Simulation summary

- interstitial Ni atom in low-density a-SiO<sub>2</sub>, net charge +1, mean of the cells: r²SCAN (remark: not checked against measurements; the glass is a bond-switching model) barrier to migrate 10 Å from its lowest site 0.89 eV